DFT results

- amorphous InGaZnO4 of low density (4.75 g/cm³), O atom (bonded to 2 Ga and 1 Zn; 2.93 Å from the defect) at an O vacancy holding one H (charge +1; as H on metal; the missing O was bonded to 2 In and 1 Ga; nearest metals Ga at 1.8 Å, In at 2.3 Å, In at 2.7 Å, Zn at 3.2 Å and In at 3.5 Å): r2SCAN (remark: not checked against measurements; a learned potential made the glass; without the cell's charged background, about 0.2 eV higher per unit of positive charge; with the core hole its sign may differ) O 1s binding energy shift in the initial-state approximation, relative to the O mean in the pristine film 0.35 eV, O 1s BE shift (initial state only, same atom, defective minus pristine) 0.21 eV
- amorphous Ga-Zn-O with Ga:Zn = 1:5, O atom (bonded to 1 Ga and 2 Zn; 3.59 Å from the defect) at interstitial H (charge -1; as a hydroxyl; nearest metals Ga at 2.4 Å, Zn at 2.5 Å, Zn at 2.5 Å, Zn at 2.6 Å and Zn at 3.0 Å): r2SCAN (remark: not checked against measurements; a learned potential made the glass; it may ionize in a larger cell; metals trap two of the electrons, and in HSE06 such forms are almost never as stable as charge +1; includes a lasting rearrangement of the glass; without the cell's charged background, about 0.2 eV higher per unit of positive charge; with the core hole its sign may differ) O 1s binding energy shift in the initial-state approximation, relative to the O mean in the pristine film -0.34 eV, O 1s BE shift (initial state only, same atom, defective minus pristine) -0.23 eV
- amorphous multicomponent oxide with In, Ga and Zn cations in a mole ratio of 2:1:1, O atom (bonded to 1 In and 2 Ga; 3.11 Å from the defect) at an O vacancy (charge 0; the missing O was bonded to 1 In, 1 Ga and 1 Zn; nearest metals Ga at 1.5 Å, In at 1.7 Å, Zn at 2.0 Å, Ga at 3.1 Å and Zn at 3.5 Å): r2SCAN (remark: not checked against measurements; a learned potential made the glass; with the core hole its sign may differ) O 1s binding energy shift in the initial-state approximation, relative to the O mean in the pristine film 0.49 eV, O 1s BE shift (initial state only, same atom, defective minus pristine) -0.15 eV
- amorphous In-Ga-Zn oxide (In:Ga:Zn = 2:3:1), O atom (bonded to 1 In, 1 Ga and 1 Zn; 2.08 Å from the defect) at an O vacancy holding two H (charge +2; as one H on metal and a hydroxyl; the missing O was bonded to 2 In, 1 Ga and 1 Zn; nearest metals Ga at 1.8 Å, In at 2.2 Å, Zn at 2.5 Å, In at 2.5 Å and In at 3.6 Å): r2SCAN (remark: not checked against measurements; a learned potential made the glass; without the cell's charged background, about 0.2 eV higher per unit of positive charge; with the core hole its sign may differ) O 1s binding energy shift in the initial-state approximation, relative to the O mean in the pristine film 0.48 eV, O 1s BE shift (initial state only, same atom, defective minus pristine) 0.93 eV
- amorphous multicomponent oxide with In, Ga and Zn cations in a mole ratio of 4:1:1, O atom (bonded to 2 In and 1 Ga; 3.58 Å from the defect) at interstitial H (charge -1; as a hydroxyl; nearest metals Zn at 2.2 Å, In at 2.4 Å, In at 2.6 Å, Ga at 2.7 Å and Zn at 3.2 Å): r2SCAN (remark: not checked against measurements; a learned potential made the glass; the structure isn't a minimum in HSE06; metals trap two of the electrons, and in HSE06 such forms are almost never as stable as charge +1; includes a lasting rearrangement of the glass; without the cell's charged background, about 0.2 eV higher per unit of positive charge; with the core hole its sign may differ) O 1s binding energy shift in the initial-state approximation, relative to the O mean in the pristine film -0.05 eV, O 1s BE shift (initial state only, same atom, defective minus pristine) -0.12 eV
- amorphous In2O3, O atom (bonded to 4 In; 3.44 Å from the defect) at an O vacancy (charge 0; the missing O was bonded to 4 In; nearest metals In at 1.6 Å, In at 1.8 Å, In at 2.2 Å, In at 2.5 Å and In at 3.6 Å): r2SCAN (remark: not checked against measurements; a learned potential made the glass; with the core hole its sign may differ) O 1s binding energy shift in the initial-state approximation, relative to the O mean in the pristine film 0.30 eV, O 1s BE shift (initial state only, same atom, defective minus pristine) -0.01 eV
- amorphous In-Ga-O with In:Ga = 1:1, O atom (neighbours Ga at 1.84 Å (which has 4 O), Ga at 1.92 Å (4 O), In at 2.25 Å (6 O); 2.44 Å from the defect) at interstitial H (charge -1; as H on metal; nearest metals Ga at 1.6 Å, Ga at 2.5 Å, Ga at 2.5 Å, In at 2.9 Å and Ga at 3.2 Å): r2SCAN (remark: not checked against measurements; a learned potential made the glass; usually not the lowest form at this charge; without the cell's charged background, about 0.2 eV higher per unit of positive charge; with the core hole its sign may differ) O 1s binding energy shift in the initial-state approximation, relative to the O mean in the pristine film 0.32 eV, O 1s BE shift (initial state only, same atom, defective minus pristine) -0.52 eV
- amorphous multicomponent oxide with In, Ga and Zn cations in a mole ratio of 1:3:2, O atom (bonded to 2 Ga and 1 Zn; 3.69 Å from the defect) at an O vacancy holding two H (charge 0; as two H on metals; the missing O was bonded to 1 Ga and 3 Zn; nearest metals Ga at 1.8 Å, Zn at 2.0 Å, Zn at 2.2 Å, Zn at 2.2 Å and Ga at 3.0 Å): r2SCAN (remark: not checked against measurements; a learned potential made the glass; with the core hole its sign may differ) O 1s binding energy shift in the initial-state approximation, relative to the O mean in the pristine film -0.21 eV, O 1s BE shift (initial state only, same atom, defective minus pristine) 0.00 eV
- amorphous multicomponent oxide with In, Ga and Zn cations in a mole ratio of 2:1:3, O atom (bonded to 2 In, 1 Ga and 1 Zn; 3.91 Å from the defect) at an O vacancy holding one H (charge -1; as H on metal; the missing O was bonded to 1 In, 1 Ga and 2 Zn; nearest metals In at 1.9 Å, Ga at 1.9 Å, Zn at 2.4 Å, Zn at 2.4 Å and Zn at 3.4 Å): r2SCAN (remark: not checked against measurements; a learned potential made the glass; it may ionize in a larger cell; metals trap two of the electrons, and in HSE06 such forms are almost never as stable as charge +1; without the cell's charged background, about 0.2 eV higher per unit of positive charge; with the core hole its sign may differ) O 1s binding energy shift in the initial-state approximation, relative to the O mean in the pristine film 0.35 eV, O 1s BE shift (initial state only, same atom, defective minus pristine) -0.42 eV
- amorphous multicomponent oxide with In, Ga and Zn cations in a mole ratio of 1:2:1, O atom (bonded to 2 In and 1 Ga; 3.62 Å from the defect) at an O vacancy holding one H (charge +1; as H on metal; the missing O was bonded to 2 In and 1 Ga; nearest metals In at 2.0 Å, In at 2.1 Å, Ga at 3.0 Å, In at 3.3 Å and Zn at 3.3 Å): r2SCAN (remark: not checked against measurements; a learned potential made the glass; without the cell's charged background, about 0.2 eV higher per unit of positive charge; with the core hole its sign may differ) O 1s binding energy shift in the initial-state approximation, relative to the O mean in the pristine film 0.40 eV, O 1s BE shift (initial state only, same atom, defective minus pristine) -0.08 eV
- amorphous In-Ga-O with In:Ga = 1:5, O atom (bonded to 3 Ga; 3.49 Å from the defect) at an O vacancy holding two H (charge +2; as one H on metal and a hydroxyl; the missing O was bonded to 3 Ga; nearest metals Ga at 2.0 Å, Ga at 2.2 Å, Ga at 2.6 Å, Ga at 3.2 Å and Ga at 3.4 Å): r2SCAN (remark: not checked against measurements; a learned potential made the glass; without the cell's charged background, about 0.2 eV higher per unit of positive charge; with the core hole its sign may differ) O 1s binding energy shift in the initial-state approximation, relative to the O mean in the pristine film 0.90 eV, O 1s BE shift (initial state only, same atom, defective minus pristine) -0.23 eV